Computed values

## Ba2N2At [C2/c]
HISS results
N(E) within ~0.2 eV of E_F: 0.155 states/eV per atom

## WFeCo2 [P4/mmm], Ni substituting for Fe, 1 in 8
r2SCAN+rVV10 results
remark: doubtful: the cells may be in different spin or electronic states, so their differences needn't come from the stated change
energy of substitution: -0.45 eV

## HgSbAs [No. 160], (11-20) surface plane, 3.9 Å thick
HSE06 results
remark: doubtful: it includes the strain energy of another functional's geometry
specific surface energy: 0.28 J/m2

## TiVAs [No. 129], (100) surface plane, 8.9 Å thick
r2SCAN results
electron work function: 3.97 eV

## NbTi2SiC4 [No. 156], (11-20) surface plane, 4.9 Å thick
HSE06 results
electron work function: 3.81 eV

## TiNi4Cu [No. 216], neutral Cu_Ni, 24-atom cell, chemical potentials of the pure elements
SevenNet-0 (machine-learned potential) results
E_f: 0.12 eV

## NaMn3O6 [C2/m], (010) surface, 4.2 Å film
SOGGA results
ionization potential (IP): 5.12 eV

## Mg2CdZn2Se5 [I-4m2], (100) surface, 6.2 Å film
HSE06 results
E_vac − E_CBM: 3.45 eV

## ZrTiPt2Si2 [No. 26], (010) surface plane, 14.9 Å thick
v2-sregTM results
electron work function: 3.92 eV

## Mg4NiO5 [No. 12], Fe_Ni, 1 of 5 replaced
r2SCAN results
cell length a: 9.853 Å
lattice parameter b: 2.970 Å
lattice parameter c: 7.278 Å
average of the 6 shortest interatomic distances from the doping site: 2.139 Å
ΔV_atom/V_atom: 0.470 %

## InGa3Te10 [No. 8]
BEEF-vdW results
remark: doubtful: it includes the strain energy of another functional's geometry
heat of formation: -0.22 eV/atom

## FePt5Zn4 [No. 123], (110) surface plane, 7.9 Å thick
optB88-vdW results
magnetization M: 0.34 μB per atom